rock-salt TaN | r2SCAN | distance between the nearest tantalum and nitrogen atoms 2.20 Å
delafossite LaCuO2 in R-3m | r2SCAN | distance between the nearest copper and oxygen atoms 1.79 Å | distance between the nearest lanthanum and oxygen atoms 2.45 Å
Sc₂ZrO in P6₃/mmc | r2SCAN | distance between the nearest scandium and oxygen atoms 2.25 Å | Zr–Zr nearest-neighbor distance 3.18 Å
Bi2Ti4O11 in C2/m | r2SCAN | distance between the nearest titanium and oxygen atoms 1.80 Å | distance between the nearest bismuth and oxygen atoms 2.14 Å
M-YTaO4 in C2/c | r2SCAN | distance between the nearest tantalum and oxygen atoms 1.86 Å | distance between the nearest yttrium and oxygen atoms 2.29 Å
CaFe2O4-type CaGa₂O₄ | r2SCAN | distance between the nearest gallium and oxygen atoms 1.95 Å | distance between the nearest calcium and oxygen atoms 2.34 Å
Ti₂TlC MAX phase | r2SCAN | distance between the nearest titanium and carbon atoms 2.13 Å | distance between the nearest titanium and thallium atoms 3.04 Å
Pd₂Ag₅Al in Pbam | r2SCAN | distance between the nearest palladium and aluminum atoms 2.57 Å | Ag–Ag nearest-neighbor distance 2.77 Å